Calculated properties

According to rev-vdW-DF2, the CH3C(CH2)O/W(110) adsorption system has a minimum bond length from adsorbed-species carbon to surface tungsten of 2.30 Å, a minimum bond length from adsorbed-species hydrogen to surface tungsten of 2.14 Å, a minimum bond length from adsorbed-species oxygen to surface tungsten of 2.14 Å, a longest C-H bond length in the adsorbate of 1.14 Å, a length of the longest C-C bond within the adsorbed species of 1.50 Å and a C-O bond length of the adsorbed species of 1.42 Å.